DFT results

Compound	System	Method	Theoretical E_gap [eV]
NbWSe₃S	nanosheet	GFN1-xTB (tight binding)	0.0